## the reaction Ni(dmap)2* → Ni(CH3N(CH3)CH2C(CH3)O)(dmap)* + H* on Al/Ni-terminated NiAl(110) precovered with 11.0 H per nm², 1.64 nm² cell, dmap: 1-dimethylamino-2-propoxide
harmonic transition-state theory on RPBE//rev-vdW-DF2 results
remark: the saddle has no imaginary mode on a rigid slab; may be too fast, as any rise to the separated fragments isn't counted
log10 of the forward rate constant in s⁻¹ at 200 °C: -8.3
log10 of the forward rate constant in s⁻¹ at 300 °C: -4.8
log10 of the forward rate constant in s⁻¹ at 400 °C: -2.3

## MoOCl4* → MoCl4* + O* on Mo(321) already carrying 7.2 × 10¹⁴ CO/cm², 1.11 nm² surface supercell
optB88-vdW//rev-vdW-DF2 results
remark: the same calculation in rev-vdW-DF2 missed its lab check on clean surfaces' barriers; the saddle has no imaginary mode on a rigid slab; the layer rearranges into a higher form than its reference, and a lower one may exist; any barrier to entering the layer is left out; further bonds break past the saddle
E_TS − E(gas-phase reactant): -4.46 eV

## Hf0.5Zr0.5O2:(Al,Ta) in the polar Pca2₁ phase, on 6.25% and 6.25% of cation sites respectively, epitaxially strained to the (001) plane of the polar phase at 0% biaxial strain, in its own lowest-energy orientation, single Hf14Zr14Al2Ta2O64 SQS
r2SCAN+rVV10 results
remark: not checked against measurements
calculated band gap (counting any defect levels): 4.2 eV

## Zn at the coincidence boundary between Cu (001) and TiN (001), 0.83 nm² of interface per solute atom, surface cell ratio 13:9, relative rotation 33.7°, residual TiN strain 1.5% / 1.5%
RPBE results
remark: the same calculation in r2SCAN missed its lab check; an idealized interface, with no sites tried inside the TiN
change in ideal work of separation per segregant atom, Rice-Wang thermodynamic model, segregant on the Cu fracture surface (negative if embrittling): -0.24 eV

## amorphous In-Zn oxide (In:Zn = 1:3), Zn atom (bonded to 4 O; 3.24 Å from the defect) (the lower in coupling of 2 such) at an O vacancy with one H 2.2 Å away (charge -1; as H on metal; the missing O was bonded to 1 In and 3 Zn; the metals nearest to the vacant site are Zn at 1.6 Å, In at 1.9 Å, Zn at 2.1 Å, Zn at 2.2 Å and Zn at 3.2 Å)
HSE06 on r2SCAN geometries results
remark: such values missed their lab check; a learned potential made the glass; the structure isn't a minimum in HSE06; it may ionize in a larger cell; metals trap two of the electrons, and in HSE06 such forms are almost never as stable as charge +1; the sign means little, as η is near 1
⁶⁷Zn NMR quadrupolar coupling parameter C_Q: -27.5 MHz

## bare In0.5Ga0.5As(110), 1.46 nm² cell
HSE06//r2SCAN+rVV10 results
remark: the alloy is an ordered stand-in
E_v of the slab relative to E_vac: -5.28 eV
LUMO level of the slab relative to vacuum: -3.83 eV

## wurtzite GaN (P63mc), B on Ga's site next to Mn on Ga's site, charge +1, C1 symmetry, local vibrational mode: the 3rd highest of 10
PBEsol at r2SCAN's lattice results
remark: may lie within the host's longitudinal optical band
harmonic frequency: 737 cm⁻¹

## AlN(0001) carrying 0.75 F per outermost Al atom, with 4.0 N/nm² each replaced by 3 F, surface unit cell of 1.00 nm²
r2SCAN+rVV10 results
remark: a rebuilt layer, which a real surface needn't reach; the polar slab has an unscreened field
valence band maximum of the slab's upper half relative to vacuum: -8.38 eV
LUMO energy of the top half of the slab with respect to the vacuum level: -3.40 eV